Simulation summary

When the (111) face of CsCl-type FeV is calculated with r2SCAN meta-GGA, the surface energy is 2.8 J/m². When Rh₁₅Mn₁₆LaSi₁₆ in No. 8 is calculated with r2SCAN meta-GGA, the density is 7.24 g/cm³, the energy above competing phases is 98 meV/atom, the cohesive energy is 5.05 eV/atom and the states at Fermi level is 0.33 per eV per atom. When barium zinc fluoride (BaZnF₄) in No. 36 is calculated with HSE06 hybrid DFT, the magnetic moment is 0.0 μB per atom. When Sc₃Sb₂ in No. 129 is calculated with r²SCAN+rVV10, the calculated band gap is 0.0 eV. We ran DFT (PBEsol) on β-DyAl3 in R-3m and found that its volume is 19 Å³ per atom. When GaBaGe in No. 194 is calculated with r2SCAN meta-GGA, the volume is 28 Å³ per atom. When the (210) surface of MgB4 in Pnma is calculated with r²SCAN+rVV10, the ionization energy is 4.4 eV. We ran r²SCAN+rVV10 on InAg₃I₆ in No. 5 and found that its magnetic moment is 0.0 μB per atom. We ran r²SCAN+rVV10 on ZrTe in P-6m2 (remark: with most of the surface rearranged) and found that its elongation of the equilibrium shape is 1.33, its flatness of the equilibrium shape is 1, its share of the equilibrium shape on its main form of face is 65 %, its mean surface energy of the equilibrium shape is 1.26 J/m², its formation energy of a 5 nm particle is -0.839 eV per atom and its sphericity of the equilibrium shape is 0.96. When the (10-1) surface of CaY2Se4 in P2/m is calculated with r2SCAN meta-GGA, the surface energy is 0.5 J/m². We ran r2SCAN meta-GGA on LaNiP in P63/mmc and found that its volume is 19 Å³ per atom. When the (210) face of Zn₁₁Ca in No. 141 is calculated with r2SCAN meta-GGA (remark: on (210), C next to Zn, O to Ca and Zn), the barrier to splitting gaseous CO2 in r2SCAN is 0.065 eV, the barrier to splitting adsorbed CO2 in r2SCAN is 0.63 eV, the transition-state energy for splitting CO2 in r2SCAN is 0.07 eV and the energy of CO2's fragments side by side in r2SCAN is -0.41 eV. We ran r²SCAN+rVV10 on Ca2Si5N8 in Cc and found that its volume is 12 Å³ per atom. When Bi₇Ge₈SbTe₂₀ in No. 156 is calculated with HSE06 hybrid DFT, the calculated band gap is 1.0 eV. We ran r2SCAN meta-GGA on RhCrAs in No. 189 and found that its magnetic moment is 0.0 μB per atom. We ran r2SCAN meta-GGA on Rh₃₁W in No. 221 and found that its magnetic moment is 0.0 μB per atom.